According to harmonic transition-state theory on r2SCAN+rVV10//rev-vdW-DF2, HCOOH(ads) → COOH(ads) + H(ads) on the Mo(321) surface (remark: the same calculation in rev-vdW-DF2 missed its lab check on barriers) has a log10 k_fwd (s⁻¹) at 200 °C of 10.9, a log10 k_fwd (s⁻¹) at 300 °C of 11.2, a log10 k_fwd (s⁻¹) at 400 °C of 11.5, a log10 of the reverse rate coefficient in s⁻¹ per surface site at 300 °C, for unit coverages of the reacting species of 4.1 and a log₁₀ of the surface reaction probability per collision from the gas phase at 300 °C of 0.0.

At the CCSD(T)//ωB97X-D3(BJ) level, the gas-phase dissociative electron attachment e⁻ + ScMe3 → ScMe2 + CH3⁻ (remark: not checked against measurements) shows an E_th (thermochemical, 0 K) of 2.98 eV.

At the LAK + Boltzmann transport with a constant mean free path level, B2 YCd (structure optimized with r2SCAN) (remark: the same calculation in r2SCAN missed its lab check) shows a weak-field ordinary Hall coefficient at 295 K of 1.63 ×10⁻¹⁰ m³/C.

At the ωB97X-D3(BJ) level, the transition state of the gas-phase reaction WF6 + cyclo[CH2SiH2CH2SiH2] → W(CH2SiH2CH2SiH2F)F5 (singlet path; second reactant: a molecular model of a carbosilane ring of two Si; surface modeled: a low-k organosilicate) shows a Si-F distance (forming bond) of 2.01 Å and a Mayer's bond order for the nascent silicon-fluorine bond of 0.38.

According to transition-state theory on CCSD(T)//PBE0-D3(BJ) with Lindemann falloff, the gas-phase reaction Rh(MeCp)(chd) → Rh(cyclo[CH2CHCHCHCHCH]) + cyclo[C(CH3)CHCH2CHCH] (chd: 1,3-cyclohexadiene) (remark: the same calculation in ωB97M-V missed its lab check on main-group rates; the saddle lies below the separated products; a ground state's spin is unsure) has a log10 of the rate coefficient in s⁻¹ at 300 °C with N2 as bath gas at 100 Pa of -15.0.

At the r²SCAN level, an O atom (bonded to 2 In, 1 Ga and 1 Zn; 2.85 Å from the defect) at an O vacancy (charge 0; the missing O was bonded to 2 In and 2 Zn; nearest metals Zn at 1.5 Å, Zn at 1.9 Å, In at 1.9 Å, In at 2.4 Å and Ga at 3.5 Å) in amorphous InGaZnO4 (cooled at 270 K/ps) (remark: not checked against measurements; a learned potential made the glass; with the core hole its sign may differ) shows an initial-state ΔBE(O 1s) vs. the O mean in the defect-free film of 0.22 eV and an initial-state contribution to the O 1s binding energy shift, referenced to the same atom with no defect present of 0.15 eV.

According to r2SCAN+rVV10, an isolated slab with 6 metal-atom layers built from bulk ferroelectric Pca21 HfO2 in the (010) orientation (polar axis along c, under -1.5% biaxial strain, clean surfaces) (remark: not checked against measurements) has a ⟨d_bond⟩ in cation layer 1 from the surface (both faces averaged) of 2.062 Å, a ⟨d_bond⟩ in cation layer 2 from the surface (both faces averaged) of 2.093 Å and a ⟨d_bond⟩ in cation layer 3 from the surface (both faces averaged) of 2.121 Å.

At the r²SCAN level, Al_i at the 90° Si-core Shockley partial in the basal plane of carborundum (SiC) (P6_3mc, hexagonal) (4H polytype, Burgers vector 1/3⟨1-100⟩, line along ⟨11-20⟩, glide plane (0001), core structure: glide set, with the double-period reconstruction, one defect per 12.3 Å of line) (remark: this method missed its lab check in Si) shows a binding energy to the dislocation (positive = attractive) at a Fermi level 0.48 eV above the VBM of 1.02 eV and a binding energy to the dislocation (positive = attractive) at a Fermi level 2.4 eV above the VBM of 4.14 eV.

According to HSE06-D3(BJ)//r2SCAN+rVV10, the reaction ZnH* + F* + H2(g) → ZnH2* + HF(g) at a top Zn atom (originally bonded to 5 F) on (110) ZnF2 (simulation cell with a 1.65 nm² cross-section parallel to the surface) (remark: not checked against measurements; a state may be metastable) has a reaction energy of ligand uptake of 1.24 eV.

According to scalar-relativistic LDA, a pair of neutral Fe and Ge atoms in vacuum (most stable electronic state found, E = 0 for the dissociated atoms) (remark: not checked against measurements) has a V(r = 2 Å) of -3.617 eV.

At the r²SCAN level, the coincidence interface of B20 CoSi(001) with bcc Ta(110) (6:15 coincidence cell, rotation angle 1°, Ta strained by 2.7% and -3.2%) (remark: this method missed its lab check; an idealized interface; the interface was relaxed in a higher electronic state; its electronic or magnetic state is unsure) shows an interfacial adhesion energy of 3.81 J m⁻².

At the HSE06 level, Hf0.5Zr0.5O2:Dy (Pca2₁, 6.25% cation-site substitution, 1.56% of O sites vacant for charge balance) (no applied stress, random alloy modelled by one Hf15Zr15Dy2O63 SQS, single-domain, axis convention: 1 the longest axis, 3 parallel to P on the fluorite-referenced branch) (remark: not checked against measurements) shows an elastic stiffness constant C11 of 348 GPa, an elastic stiffness constant C22 of 393 GPa, an elastic stiffness constant C33 of 391 GPa, an elastic stiffness constant C23 of 128 GPa, an elastic stiffness constant C13 of 104 GPa and an elastic stiffness constant C12 of 136 GPa.

According to r2SCAN+rVV10 on r2SCAN geometries, one impact of a neutral 25 eV Ar atom on amorphous SiO2 surface with a free OH density of 1.4 nm⁻² (incident along the normal, on a line that passes 0.34 Å from O 0.6 Å below the top and 1.46 Å from Si 1.2 Å below the top, slab at 0 K, at the moment of the greatest force on the projectile) (remark: not checked against measurements; one trajectory, not a mean; a learned potential made the glass) has a potential energy relative to the slab at rest and the projectile at infinity of 8.83 eV.

At the r2SCAN with semicore states level, an In atom (bonded to 5 O at 2.06 to 2.23 Å) in amorphous mixed oxide of indium, gallium and zinc in the atomic proportions 3:1:2 (quenched, defect-free, sample ID 3) (remark: such values missed their lab check, which had only other elements; a learned potential made the glass) shows a ¹¹⁵In quadrupolar coupling constant C_Q of 211 MHz.

At the r2SCAN+rVV10 level, Cl on S's site beside a vacancy of S in the same plane in free-standing monolayer 2H-MoS2 (remark: not checked against measurements) shows a binding energy of the complex (energy released on pairing) for neutral defects of 0.55 eV.

At the transition-state theory on r2SCAN+rVV10 level, one Ar atom in amorphous SiCN:H with a hydrogen content of 39 at.% (simulation cell Si36N22C28H54) (remark: not checked against measurements; the glass is a bond-switching model; uncertain by an order of magnitude or more; a real film may be far more permeable; in some cells the top is approximate, as no saddle converged) shows a lg P at 25 °C (permeability P in mol/(m·s·Pa), dilute permeant, median over 5 cells) of -24.5, a lg P at 200 °C (permeability P in mol/(m·s·Pa), dilute permeant, median over 5 cells) of -20.6 and a lg P at 400 °C (permeability P in mol/(m·s·Pa), dilute permeant, median over 5 cells) of -18.7.

According to LDA on PBEsol geometries, randomly placed Cl atoms on N sites in TiN (Fm-3m) (12.0 per 100 lattice sites, or 24% of the N sites) has a density of states at the Fermi level of 0.51 states/(eV atom).

According to LAK on r2SCAN geometries, an O atom (bonded to 4 In; 3.07 Å from the defect) at interstitial H (charge +1; as a hydroxyl; nearest metals In at 2.5 Å, In at 2.7 Å, In at 2.8 Å, In at 2.8 Å and In at 2.9 Å) in amorphous In-Zn-O with In:Zn = 5:1 (remark: such values missed their lab check; a learned potential made the glass) has a ¹⁷O quadrupole coupling C_Q (eQV_zz/h) of -2.15 MHz.

At the harmonic transition-state theory on RPBE//rev-vdW-DF2 level, Br loss from CH3Br* to give CH3* and Br* on the Si-terminated (10-11) facet of hexagonal-phase MoSi2 (remark: the surface itself rearranges) shows a log10 of the reverse rate coefficient in s⁻¹ per surface site at 300 °C, for unit coverages of the reacting species of -9.1.

According to detailed balance with unit sticking on rev-vdW-DF2, Al/Sc-terminated Al3Sc(111) with adsorbed AlBrCl2 (remark: this method missed its lab check on binding energies) has a log10 of the thermal desorption rate constant k_des in s⁻¹ at 200 °C of -3.7, a log10 of the thermal desorption rate constant k_des in s⁻¹ at 300 °C of -0.2 and a log10 of the thermal desorption rate constant k_des in s⁻¹ at 400 °C of 2.2.

At the HSE06 level, polar orthorhombic (Pca21) ZrO2 with Te on 6.25% of the cation sites (stress-free, one quasi-random Zr30Te2O64 cell, single domain, axis 1 the long one and 3 along the polarization as counted from fluorite) (remark: not checked against measurements) shows a piezoelectric charge coefficient (d33) of -0.8 pm/V, a piezoelectric charge coefficient (d31) of -4.8 pm/V, a piezoelectric charge coefficient (d32) of -2.0 pm/V, a piezoelectric charge coefficient (d15) of -4.0 pm/V, a piezoelectric charge coefficient (d24) of 7.1 pm/V and an effective d33,f of a film clamped by its substrate, along c of -2.66 pm/V.

At the scalar-relativistic r2SCAN level, an isolated pair of neutral Zr and Nb atoms (lowest electronic state found) shows a highest occupied molecular orbital energy at a separation of 1.3 Å of -3.96 eV, a highest occupied molecular orbital energy at a separation of 1.4 Å of -3.24 eV, a highest occupied molecular orbital energy at a separation of 1.5 Å of -2.78 eV, a highest occupied molecular orbital energy at a separation of 1.6 Å of -2.48 eV, a highest occupied molecular orbital energy at a separation of 1.8 Å of -3.40 eV and a highest occupied molecular orbital energy at a separation of 2 Å of -3.60 eV.

At the optB88-vdW//rev-vdW-DF2 level, alpha-titanium(III) bromide (remark: has imaginary modes; open d shells are described poorly without a U; on a k-mesh that can miss the band edges) shows a calculated energy band gap of 0.00 eV.

According to r²SCAN, an ordered alloy with Sc substituting for 1 of 6 Ga atoms in gallium mononitride (GaN) (P6_3mc, hexagonal) (WZ structure, P31m Ga5ScN6 cell, charge state q = 0, tension ∥ [0001], other σ_ij = 0) has a transverse strain ε_[2-1-10] under an applied tensile strain of 1% of -0.2 %, a transverse strain ε_[2-1-10] under an applied tensile strain of 2.5% of -0.6 %, a transverse strain ε_[2-1-10] under an applied tensile strain of 5% of -1.1 %, a transverse strain ε_[2-1-10] under an applied tensile strain of 7.5% of -1.5 %, a transverse strain ε_[2-1-10] under an applied tensile strain of 10% of -1.8 % and a transverse strain ε_[2-1-10] under an applied tensile strain of 12.5% of -2.0 %.

According to LDA, P42/nmc tetragonal Hf0.5Zr0.5O2, Sr on 3.12% of cation sites, compensating O vacancies on 1.56% of O sites (coherent with the (111) plane of the polar phase at +1% biaxial strain, in its own most stable orientation, one SQS supercell (Zr16Hf15SrO63)) (remark: not checked against measurements; the tetragonal cell is distorted, and is tetragonal only on average) has a tr(ε_∞)/3 of 5.32.

According to r2SCAN+rVV10, a surface W atom (bonded to 10 W, and to Si and Cl of the adsorbate; 0.1 Å above the adsorbate-free surface's top heavy atom) beside reacted Si(nPr)Cl3 (split into C3H7Si (on W) and 3 × Cl (on W)) on adsorbate-free W (110) facet (adsorbate coverage of 0.88 per nm²) (remark: other products may be lower) has a d_min(W–W) of 2.69 Å, a longest W–W bond of 3.32 Å, an interatomic distance of the W-Si bond (substrate to adsorbate) of 2.47 Å and an interatomic distance of the W-Cl bond (substrate to adsorbate) of 2.59 Å.

At the PBEsol level, Ti migration by the interstitial mechanism in HfSiO4 (I41/amd) (path: the lowest for long-range travel along one line, charge +2) (remark: not checked against measurements) shows an E_m of 0.32 eV and an activation volume for migration (positive when the barrier increases with pressure) of 0.7 Å3.

According to r2SCAN+rVV10//rev-vdW-DF2, the reaction Ru(dmbd)(CO)2* → Ru(dmbd)(CO)* + CO* on Ru(10-11) (dmbd: 2,3-dimethylbutadiene) (remark: the same calculation in rev-vdW-DF2 missed its lab check) has an activation energy (E_a) relative to the adsorbed reactant state of 0.33 eV.

At the r2SCAN+rVV10 level, a freestanding (011)-oriented nonpolar Pbcn Hf0.5Zr0.5O2 thin film with a thickness of 7 cation layers (indices based on a 4.9 × 5.7 × 5.2 Å unit cell, layered Hf/Zr ordering, bare surfaces) (remark: not checked against measurements; the k-mesh can miss a band edge) shows a higher of the two faces' vacuum levels minus the valence band edge energy of 7.41 eV, an ionization potential (IP) at the face with the lower vacuum level of 7.16 eV, an electron affinity E_ea of the termination with the higher vacuum energy of 2.91 eV, an electron affinity of the surface with the lower vacuum level of 2.66 eV and a calculated energy band gap (counting any surface states) of 4.50 eV.

According to HSE06 ΔSCF on r2SCAN geometries, the (P_Ge–H_i) defect complex in zinc-blende SiGe (F-43m, cubic) (an ordered alloy, charge 0, atom: P with 3 Si at 2.31 Å, part of the defect) (remark: such values missed their lab check, which had only other elements; one k-point can split like atoms by about 0.3 eV) has a P 2p core-level binding energy shift relative to substitutional P on the Ge site in charge state +1 of -1.21 eV.

At the r2SCAN with HSE06 band edges level, the Ru_i defect in Al7 N8 Sc1 (Cm, monoclinic) (chemically ordered alloy, growth conditions giving the lowest formation energy, Δμ(Ru) = 0 eV with respect to elemental Ru) (remark: a lower state may be missing; not checked against measurements) shows an E_form at the VBM (q = +1) of 4.01 eV and an E_form at the VBM (q = 0) of 7.58 eV.

At the r²SCAN level, Si-substituted GaN (P63mc, Ga-site dopant fraction 6.25%, dopant concentration 2.7×10²¹ cm⁻³) (periodic neutral impurities, r2SCAN lattice of the undoped host) (remark: the same calculation in HSE06 missed its lab check) shows a SOC-induced change in the optical effective mass (undoped host, rigid-band approximation, same electron concentration) of 0.0 %.